Simulation summary

- self-trapped holes (a peroxide at charge +2) in amorphous In-Ga-Zn oxide (In:Ga:Zn = 4:2:3), E_F = E_CBM, with the perfect film as reference: hybrid DFT (HSE06) (remark: a learned potential made the glass; not checked against measurements, and a related check on crystals missed) σ(E_form) across sites, E_F = E_VBM, charge +2 0.34 eV